Computed values

Compound  Symmetry  Functional  Direct-transition absorption onset at α = 1 × 10⁴ cm⁻¹ [eV]  Calculated absorption onset relative to the band gap [eV]  Direct-transition absorption onset at α = 10 × 10⁴ cm⁻¹ [eV]  Direct absorption coefficient at 589 nm [per μm]  Ideal PCE at 0.5 μm absorber thickness (direct transitions only) [%]
C8H8Br2F2  P2_1/c  r²SCAN+rVV10 shifted to the HSE06 gap  6.41  0.27  6.89  0.00  0.0
AlK2HF4  P4/mmm  r²SCAN shifted to the HSE06 gap  8.05  0.62  8.38  0.00  0.0
Ni3ZnB4O10  P1  r²SCAN+U shifted to the HSE06 gap  5.39  0.07  5.86  0.00  0.0
NpCl3  Cmcm  r²SCAN+rVV10 shifted to the HSE06 gap  3.47  0.09  4.39  0.00  1.2
SrFeBP2O10H2  C2/c  r²SCAN+U shifted to the HSE06 gap  3.99  0.06  4.13  0.00  0.0
SnO2Se2Cl8  C2/c  r²SCAN+rVV10 shifted to the HSE06 gap  4.25  0.22  4.50  0.00  0.0
CePuH2Cl4  P-6m2  r²SCAN+rVV10 shifted to the HSE06 gap  3.77  0.41  4.03  0.00  0.4
K2Na2ThO4  C2/m  r²SCAN shifted to the HSE06 gap  3.43  0.08  4.76  0.00  1.4
CsLuSe2O8  P-3  r²SCAN shifted to the HSE06 gap  6.75  0.57  6.92  0.00  0.0
Na2Mn(SeO4)2·2H2O  P2_1/c  r²SCAN+U shifted to the HSE06 gap  4.89  0.80  5.47  0.00  0.0
GaRb2CsO3  C2/m  r²SCAN shifted to the HSE06 gap  4.44  0.32  5.27  0.00  0.0
Rb3Ca2PbBr9  P-3m1  r²SCAN shifted to the HSE06 gap with spin–orbit coupling  4.16  0.14  4.22  0.00  0.0
C4H4Li2O6  C2221  r²SCAN+rVV10 shifted to the HSE06 gap  6.28  0.04  7.41  0.00  0.0
CoMg2Tl3F9  P-3m1  r²SCAN+U shifted to the HSE06 gap  5.68  0.68  5.79  0.00  0.0
Sr2NI  R-3m  r²SCAN+rVV10 shifted to the HSE06 gap  2.89  0.05  3.58  0.00  5.8
BiMg2VO6  Pnma  r²SCAN shifted to the HSE06 gap with spin–orbit coupling  4.52  0.11  4.81  0.00  0.0